First-principles data

PET-OMat-S (machine-learned potential) gives orthorhombic PdPt2Te3 (Cmc2_1) a volume per atom of 22.3 Å^3/atom.
DFT-PBE predicts that orthorhombic ZrGeO4 (Cmmm) (remark: doubtful) has a ⟨ε∞⟩ of 4.970 and a static refractive index n(0) averaged over directions of 2.229.